Calculated properties

[HSE06 on r2SCAN geometries] amorphous In-Zn oxide (In:Zn = 2:1), In atom (bonded to 5 O; to 4 O without the defect; 2.92 Å from the defect) at interstitial H (charge -1; as a hydroxyl; nearest metals In at 2.5 Å, Zn at 2.6 Å, In at 2.7 Å, In at 2.9 Å and In at 2.9 Å) (remark: such values missed their lab check, which had only other elements; a learned potential made the glass; it may ionize in a larger cell; metals trap two of the electrons, and in HSE06 such forms are almost never as stable as charge +1; includes a lasting rearrangement of the glass): ¹¹⁵In quadrupolar coupling constant C_Q = -231 MHz
[rev-vdW-DF2] atomic Cl adsorbed on Si-terminated ZrSi2(021) (axes c < a < b) (remark: this method missed its lab check): binding energy to the surface (negative if bound) = -3.95 eV, formation energy w.r.t. HCl(g) + H2(g) = -1.67 eV
[transition-state theory on optB88-vdW//r2SCAN+rVV10] bare W(110), reaction [C4H10O3P]* + MoCl5 → Cl* + [C4H10O3P]MoCl4* at a full inhibitor layer of butylphosphonic acid (bound by BuPO3H2 → PC4H10O3* + ½ H2; 5.4 per nm²), less one molecule per cell,, 1.48 nm² cell, gas at 10 Pa (remark: not checked against measurements; from a constrained structure, not a true saddle; the adsorbed precursor is ionized, so this holds only at about one per cell; the reference layer relaxed to a lower form; the top may be a constrained point on the way into the layer; with estimated vibrations): Ea(from adsorbed state, 400 °C) in the Arrhenius rate law = 0.44 eV, log10 k_fwd (k_fwd in s⁻¹, adsorbed reactant) at 400 °C = 8.1, log10(r_fwd / s⁻¹) per site at 400 °C, reverse reaction neglected = 4.1
[B2GP-PLYP-D3(BJ)//ωB97X-D3(BJ)] gas-phase dissociative electron attachment e⁻ + La(OMe) → La + OCH3⁻ (remark: not checked against measurements; spin-contaminated; an atom's spin-orbit lowering may be too small): Eth (thermochemical, 0 K) = 3.53 eV
[B2GP-PLYP-D3(BJ)//ωB97X-D3(BJ)] gas-phase DEA channel GeCl(OH)2 + e⁻ → GeCl(OH) + OH⁻ (remark: not checked against measurements): Eth (thermochemical, 0 K) = 0.35 eV
[LDA] perovskite CaTiO3 with 1 Sc for Ti and 1 Nb for Ti in 8 formula units, lowest arrangement found, stress-free, space group P1, pseudocubic axes a ≤ b ≤ c (remark: not checked against measurements; includes local shifts around the defects): mean Ti polar displacement along the a axis = 0.008 angstrom, mean Ti polar displacement along the b axis = 0.031 angstrom, mean Ti polar displacement ⟨uc⟩ = 0.013 angstrom
[PBEsol] IL-type (ilmenite) GdAlO3, stress-free (remark: not checked against measurements; the ilmenite-type cell's phonons weren't tested): energy difference ΔE relative to the perovskite structure = 1052.0 meV per formula unit
[r2SCAN on HSE06 geometries] wurtzite GaN (space group P63mc), Ti_i, charge +1, spin 3/2, about C3v symmetry, nucleus: Ti with 6 N at 2.18 to 2.38 Å and 6 Ga at 2.34 to 2.56 Å, part of the defect and with the most spin (remark: the ground state is unsure): Voronoi spin population of the atom = 1.831 electrons
[harmonic transition-state theory on RPBE//rev-vdW-DF2] the reaction CH2NHC* → CH2NC* + H* on Si-terminated CoSi2(111): decadic logarithm of the forward rate coefficient in s⁻¹ at 200 °C = -0.3, decadic logarithm of the forward rate coefficient in s⁻¹ at 300 °C = 2.0, decadic logarithm of the forward rate coefficient in s⁻¹ at 400 °C = 3.7, log10 of the backward rate constant in site⁻¹ s⁻¹ at 300 °C and unit coverages = 3.4
[LDA] wurtzite ZnO with Li on 8.33% of the cation sites and Al on 8.33% of the cation sites, stress-free, one quasi-random Zn40Li4Al4O48 cell, single domain (remark: not checked against measurements): elastic constant C11 = 207 GPa, elastic constant C12 = 123 GPa, elastic constant C13 = 107 GPa, elastic constant C33 = 206 GPa, elastic constant C44 = 38 GPa
[HSE06] amorphous Al2O3 capped with amorphous HfO2, O atom (bonded to 3 Al at 1.78 to 2.01 Å and 1 Hf at 2.66 Å; 2.4 Å from the defect's centre; 1.5 Å into the amorphous Al2O3 from the interface) at an O vacancy (charge 0; 0.3 Å into the amorphous Al2O3 from the interface) in a stack (remark: one small model of the interface): ground-state intrinsic atomic orbital (IAO) charge on the oxygen atom = -0.89 e
[r2SCAN] NaCl-type HgTe, r2SCAN structure (remark: without dispersion, so weakly bound layers or chains may lie too far apart; the lattice has imaginary phonons at 295 K in one or more functionals): average Fermi velocity = 9.15 ×10⁵ m/s
[HISS + transition-state theory with r2SCAN prefactors] an O vacancy in amorphous In-Ga-Zn oxide (In:Ga:Zn = 1:1:2), 162-atom sample no. 6 (remark: a learned potential made the glass; not checked against measurements): log10 of the defect diffusion coefficient in cm²/s for charge state +2 at 100 °C = -17.7, log10 of the defect diffusion coefficient in cm²/s for charge state +2 at 200 °C = -14.1, log10 of the defect diffusion coefficient in cm²/s for charge state +2 at 300 °C = -11.8, log10 of the defect diffusion coefficient in cm²/s for charge state +2 at 400 °C = -10.2
[RPBE at r2SCAN's lattice] low quartz (SiO2), Al_Si–As_Si pair, charge 0, C1 symmetry: average distance between the defect Al atom and 3 neighboring O atoms = 1.730 angstrom
[ωB97M-V/SMD//B3LYP-D4] the aqueous cleavage of the Si-Ge bond of SiF3-GeH3 (a cluster model of SiGe) by HF2⁻, 3 further explicit waters, etchant at 1 mol/L, associative path (remark: this method missed its lab check): reactant complex (RC) electronic energy relative to infinitely separated reactants = -30.7 kJ mol⁻¹, electronic energy of transition state 1 (silicon–fluorine bond formation) referenced to the infinitely separated reactants = -31.9 kJ mol⁻¹, ΔE_elec of the first intermediate (adduct) vs. separated reactants = -78.0 kJ mol⁻¹, electronic energy of the second transition state relative to the separated reactants (Si-F forms and H transfer) = -61.9 kJ/mol, E_elec rel. to isolated reactants (2nd intermediate, adduct) = -86.5 kJ mol⁻¹, ΔEel of the Si–Ge bond-breaking transition state TS3 vs. separated reactants = -43.7 kJ mol⁻¹
[r2SCAN+rVV10] clean TiN(100) surface, reaction benzaldehyde → C7H5O* + H* (by C-H scission, with the H going to the surface's N), 1.16 nm² cell: Bader charge of the reacting Ti atom at the transition state = 1.97 e, Bader charge of the reacting N atom at the transition state = -1.68 e, Bader charge of the reacting C atom at the transition state = 0.28 e, Bader charge of the reacting H atom at the transition state = 0.28 e
[rev-vdW-DF2] surface reaction Al(CH3)3Cl* + RuCl(CO)3* ⟶ Ru(CH3)Cl(CO)3* + Al(CH3)2Cl* on the Al-terminated RuAl(100) slab: aluminum-carbon distance in the activated complex (bond being broken) = 3.26 angstrom, forming C-Ru bond distance at the TS = 2.42 angstrom, ν‡ (magnitude of the imaginary frequency, fixed slab) = 373 1/cm, net charge on the adsorbate at the saddle point (Bader partitioning) = -2.20 e, E_ZPE(TS) − E_ZPE(IS) = 0.01 eV
[DD-PBE0] interstitial O in amorphous In-Ga-Zn oxide (In:Ga:Zn = 1:4:1), at a site where it rests at charge 0 as a peroxide ion, with O bonded to Ga at 1.85 Å, and O bonded to Ga at 1.87 Å, Ga at 2.26 Å (remark: a learned potential made the glass; not checked against measurements, and a related check on crystals missed; a single hole may be bound too weakly; one site in one model; includes a lasting rearrangement of the glass; a lower form of another sort isn't counted): E_CBM - E(0/-1) = 1.33 eV, E_CBM - E(-1/-2) = 2.49 eV, E(0/-1) - E_VBM = 2.63 eV, E(-1/-2) - E_VBM = 1.47 eV
[ωB97X-D3(BJ)] gaseous SnMe2F⁻, singlet, anion of: fluorodimethyltin: q_Hirshfeld(Sn) = 0.03 e, net charge on each methyl ligand from Hirshfeld population analysis = -0.30 e, q_Hirshfeld(F) = -0.41 e
[PBE0-D3(BJ)//ωB97X-D3(BJ)] gas-phase dissociative ionization e⁻ + MeC≡CMe → CH3CCCH2⁺ + H + 2 e⁻, parent molecule: 2-butyne: Eth (thermochemical, 0 K) = 11.55 eV
[ωB97M-V/SMD//B3LYP-D4] the aqueous oxidation of the Si-Ge bond of SiH2(OH)-Ge(SiH3)3 (a cluster model of SiGe) by H2O2, 3 further explicit waters, etchant at 1 mol/L, multistep oxidation (remark: this method missed its lab check): reactant complex (RC) electronic energy relative to infinitely separated reactants = -39.5 kJ mol⁻¹, electronic energy of the first transition structure (Si–O formation accompanied by H transfer) measured from the reactants at infinite separation = 7.7 kJ mol⁻¹, ΔE_elec of the first intermediate (adduct) vs. separated reactants = 6.9 kJ mol⁻¹, ΔE(TS2, 2 H transfers) relative to separated reactants = 10.1 kJ mol⁻¹, E_elec rel. to isolated reactants (2nd intermediate, adduct) = -24.2 kJ mol⁻¹, electronic energy of the third transition state relative to the separated reactants (Ge-O forms, Si-Ge breaks, O-O breaks and 2 H transfers) = 36.3 kJ/mol
[ωB97X-D3(BJ)] gaseous SiMeI2⁻, singlet, anion of: diiodo(methyl)silicon: q_Hirshfeld(Si) = -0.08 e, net Hirshfeld charge on the Me ligand = -0.23 e, Hirshfeld charge per I atom = -0.34 e
[HSE06] lutetium-doped wurtzite Al0.67Sc0.33N (4.17% of cation sites), stress-free, one quasi-random Al30Sc16Lu2N48 cell (remark: not checked against measurements): unit-cell parameter a = 3.293 angstrom, unit-cell parameter c = 4.997 angstrom
[DD-PBE0 on HSE06 geometries] zinc-blende SiGe, Cu_Si, an ordered alloy, charge -2, spin 1/2, about Cs symmetry, nucleus: Ge with 1 Cu at 2.36 Å and 3 Si at 2.38 to 2.41 Å, with the most spin (remark: the isotropic part lacks core polarization): ⁷³Ge Fermi contact hyperfine interaction = -77.9 MHz, anisotropic ⁷³Ge hyperfine coupling constant b (A∥ = a + 2b) = -8.90 MHz